Computed values

Calculations on the Ta-N pair (Ta_Hf–N_i) in monoclinic hafnia (P2_1/c) with HSE06 (remark: Ta_Hf–N_i(-2) can rearrange into a lower defect; Ta_Hf–N_i can rearrange into a lower defect) yield a metastable (-/2-) CTL above the VBM of 2.79 eV and a metastable (-/2-) CTL below the CBM of 2.90 eV.